First-principles data

Mg2NiAgSb2 (space group P-4m2, #115) / DFT-PBEsol / volume per atom: 20.2 Å³ per atom